DFT results

HSE06+D3(BJ) predicts that TiSn2NbSe8 in P3m1 (-3% biaxial strain in the (0001) plane, other dimensions held) has a calculated energy gap of 0.00 eV. PET-MAD-S 1.6 (machine-learned potential) predicts that Mg2Ge2P3As in #38 (P1 configuration, 50% heteroatomic pairs) has an average volume per atom of 23.3 Å³/atom.